Computed values

TaNbAs₂ in No. 44, ε_biax = +2.4% in the (100) plane / LAK / energy relative to the unstrained structure 16.03 meV/atom / direction-averaged in-plane stress σip (positive for tension) 5.830 GPa
Zn₂SnGeN₄ in No. 7, uniaxial ε_[001] = +1.5%, ε⊥ = 0 / PET-MAD-S 1.6 (machine-learned potential) / energy relative to the unstrained structure 2.357 meV/atom / axial stress under uniaxial loading (tensile positive) 4.068 GPa
HfZrO₄ (HZO) in No. 59, under uniaxial strain of -1.6% in the [100] direction / DFT (PBEsol) / energy relative to the unstrained structure 2.270 meV/atom / axial stress under uniaxial loading (tensile positive) -4.013 GPa
GeSiN₂O in No. 8, under uniaxial strain of +1.5% in the [010] direction / DFT (PBE) / energy relative to the unstrained structure 1.849 meV/atom / axial stress under uniaxial loading (tensile positive) 3.197 GPa
SrBa₂F₆ in No. 164, under +2.25% shear between [0001] and [112̄0] / DFT (PBEsol) / energy relative to the unstrained structure 0.813 meV/atom / shear component of the stress tensor 0.646 GPa
α-iron, ε_biax = -2% in the (001) plane / EAM (force field) / energy relative to the unstrained structure 5.994 meV/atom / direction-averaged in-plane stress σip (positive for tension) -4.004 GPa
Zr₂Ni in No. 140, ε_biax = +2.4% in the (001) plane / EAM (force field) / energy relative to the unstrained structure 8.994 meV/atom / direction-averaged in-plane stress σip (positive for tension) 3.265 GPa
Sn₄Se₅S₃ in No. 8, under uniaxial strain of +0.5% in the [100] direction / DFT (PBE) / energy relative to the unstrained structure 0.117 meV/atom / axial stress under uniaxial loading (tensile positive) 0.279 GPa
Ag3Cu3Sn2 in Pm, -3% biaxial strain in the (001) plane / MACE-MPA-0 (machine-learned potential) / energy relative to the unstrained structure 9.894 meV/atom / direction-averaged in-plane stress σip (positive for tension) -2.934 GPa
Mg2Zn2SeTe3 in Fmm2, -0.5% uniaxial strain along [100] / DFT (LDA) / energy relative to the unstrained structure 0.118 meV/atom / axial stress under uniaxial loading (tensile positive) -0.271 GPa
CoNi₂Al₃ in No. 123, ε_biax = +2% in the (001) plane / EAM (force field) / energy relative to the unstrained structure 5.780 meV/atom / direction-averaged in-plane stress σip (positive for tension) 4.056 GPa
SiGe in No. 44, ε_biax = -2% in the (001) plane / SevenNet-0 (machine-learned potential) / energy relative to the unstrained structure 7.090 meV/atom / direction-averaged in-plane stress σip (positive for tension) -2.601 GPa
Cd₂Zn₄S₃Te₃ in No. 8, +3% (001) biaxial strain, out-of-plane dimension fixed / DFT (r2SCAN) / energy relative to the unstrained structure 16.86 meV/atom / direction-averaged in-plane stress σip (positive for tension) 3.295 GPa
hexagonal zinc selenide, ε_biax = -2.4% in the (101̄0) plane / DFT (PBE) / energy relative to the unstrained structure 9.505 meV/atom / direction-averaged in-plane stress σip (positive for tension) -2.639 GPa
Hf₃W₃C₅ in No. 8, ε_biax = +0.5% in the (001) plane / PET-OMat-S (machine-learned potential) / energy relative to the unstrained structure 0.912 meV/atom / direction-averaged in-plane stress σip (positive for tension) 2.412 GPa
half-Heusler ScAuSn in No. 216, under uniaxial strain of -1.5% in the [001] direction / CHGNet 0.3.0+D3(BJ) (machine-learned potential) / energy relative to the unstrained structure 0.226 meV/atom / axial stress under uniaxial loading (tensile positive) -0.281 GPa
InGaAlP₃ in No. 156, ε_biax = -2% in the (0001) plane / DFT (r2SCAN) / energy relative to the unstrained structure 10.07 meV/atom / direction-averaged in-plane stress σip (positive for tension) -3.753 GPa
Al₂PAs in No. 115, ε_biax = +1.2% in the (001) plane / optB86b-vdW / energy relative to the unstrained structure 2.145 meV/atom / direction-averaged in-plane stress σip (positive for tension) 1.333 GPa
Sc2GaN3 in I4/mmm, -3.6% uniaxial strain along [001] / PET-OMat-S (machine-learned potential) / energy relative to the unstrained structure 12.65 meV/atom / axial stress under uniaxial loading (tensile positive) -10.70 GPa
Hf₃Nb₃CrN₇ in No. 8, ε_biax = +0.75% in the (010) plane / SevenNet-0 (machine-learned potential) / energy relative to the unstrained structure 1.466 meV/atom / direction-averaged in-plane stress σip (positive for tension) 2.817 GPa
YMnCo in No. 74, ε_biax = +2% in the (001) plane / MACE-MPA-0 (machine-learned potential) / energy relative to the unstrained structure 3.220 meV/atom / direction-averaged in-plane stress σip (positive for tension) 1.580 GPa
Hf₂ZrNbO₈ in No. 25, ε_biax = +1% in the (001) plane / PET-OMat-S (machine-learned potential) / energy relative to the unstrained structure 3.705 meV/atom / direction-averaged in-plane stress σip (positive for tension) 5.208 GPa
NbMo₃S₈ in No. 44, under uniaxial strain of -0.8% in the [100] direction / DFT (LDA) / energy relative to the unstrained structure 0.775 meV/atom / axial stress under uniaxial loading (tensile positive) -1.761 GPa
O3-NaCoO2 in R-3m, +2.4% uniaxial strain along [1-100], other dimensions held / PET-OMAD-S+D3(BJ) (machine-learned potential) / energy relative to the unstrained structure 5.405 meV/atom / axial stress under uniaxial loading (tensile positive) 8.022 GPa